First-principles data

TaW$_{5}$ in Cmmm, no. 65 by PBEsol -> θ$_{D}$ from the mean sound velocity 360.6 K
AgGaHf in P$\bar{6}$m2, no. 187 by PBEsol -> θ$_{D}$ from the mean sound velocity 307.8 K
Cu$_{4}$InO$_{8}$Y$_{3}$ in R$\bar{3}$m, no. 166 by PBEsol -> θ$_{D}$ from the mean sound velocity 344.0 K
Mg2CdZnS4 in I-42m by PBEsol -> θ$_{D}$ from the mean sound velocity 299.0 K
YCo2B2 in Fddd by PBEsol -> θ$_{D}$ from the mean sound velocity 447.1 K
rock salt SbY by PBEsol (remark: doubtful) -> θ$_{D}$ from the mean sound velocity 270.6 K
BaCa$_{2}$Cs$_{2}$Se$_{4}$ in C2/m, no. 12 by PET-OMAD-S (machine-learned potential) -> θ$_{D}$ from the mean sound velocity 141.3 K
AuBa$_{2}$Cu in P6$_{3}$/mmc, no. 194 by PET-OMAD-S (machine-learned potential) -> θ$_{D}$ from the mean sound velocity 184.7 K
TiRh2Li in P4/mmm by HSE06 -> θ$_{D}$ from the mean sound velocity 411.9 K
AlAs$_{4}$In$_{4}$P in I$\bar{4}$m2, no. 119 by PBEsol -> θ$_{D}$ from the mean sound velocity 268.2 K
Ga$_{2}$MgNb in P4/mmm, no. 123 by LDA -> θ$_{D}$ from the mean sound velocity 393.0 K
Cu$_{2}$La$_{2}$Sn in Cmmm, no. 65 by r2SCAN -> θ$_{D}$ from the mean sound velocity 203.8 K